Calculated properties

Pb$_{4}$S$_{3}$Se (space group R$\bar{3}$m, #166) / DFT (PBEsol) / lattice constant a 4.205 angstrom / lattice parameter c 41.19 angstrom